{"compound": "Hf0.5Zr0.5O2 doped with 12.5% Mo (cation-site basis) in the polar orthorhombic Pca2_1 phase, with 6.25% cation vacancies (cation-site basis) as charge compensation", "system": "stress-free, one quasi-random Zr14Hf12Mo4O64 cell", "method": "r2SCAN+rVV10", "mean Z* of Mo [e]": 6.71, "mean Z* of Hf [e]": 5.36, "mean Z* of Zr [e]": 5.43, "mean Z* of O [e]": -2.61}
{"compound": "CH2F2 on an unpassivated Si(100) wafer surface, p(2×2) with buckled dimers", "system": "coverage 0.85 per nm², intact", "method": "RPBE-D3//r2SCAN+rVV10", "remark": "the same calculation in r2SCAN+rVV10 missed its lab check", "electronic adsorption energy ΔE_ads, exothermic negative [eV]": -0.14}